formula & case & theory & remark & C_Q (e²qQ/h) of ⁶⁷Zn [MHz] \\
\hline
a-Ga-Zn-O (cation ratio Ga:Zn = 1:5) & Zn atom (bonded to 4 O; 2.54 Å from the defect) at interstitial H (charge +1; as a hydroxyl; nearest metals Zn at 2.4 Å, Zn at 2.5 Å, Zn at 2.5 Å, Zn at 2.6 Å and Zn at 2.6 Å) & LAK on r2SCAN geometries & such values missed their lab check; a learned potential made the glass & 22.7 \\